First-principles data

formula; space group; method; mean electron effective mass [m_e]
RbNa2YCl6; R3; r2SCAN+rVV10; 11.00
BaAg(CO3)2; C2/c; DFT-r2SCAN; 4.20
Li4Mn3V(PO4)4; Pm; r2SCAN+U; 0.56
KNiCl3 (potassium trichloronickelate(II)); P6_3/mmc; r2SCAN+U; 9.10
ThSn2F8; C2/m; r2SCAN+rVV10; 1.00
Ba4Ga4SnSe12; P-42_1c; r2SCAN+rVV10; 0.95
Tl2Ti(IO3)6; R-3; DFT-r2SCAN; 4.80
BaTeO4 (barium tellurate); P2_1/c; DFT-r2SCAN; 0.61
C6H5N5; Cc; r2SCAN+rVV10; 5.20
Cs3La(AsO4)2; P-3m1; DFT-r2SCAN; 0.49
MnRhVO6; P-31c; r2SCAN+U; 1.60
SrLaAgSe3; Pnma; r2SCAN+rVV10; 0.88